{"formula": "Fe2Ni5", "sg": "C2/m, monoclinic", "case": "+1.5% biaxial strain in the (001) plane", "xc": "revPBE", "density of states within about 0.2 eV of the Fermi energy [states/eV per atom]": 1.062, "DOS spin polarization near EF [%]": -68.80, "highest spin magnetic moment among all atomic sites [μB]": 2.712}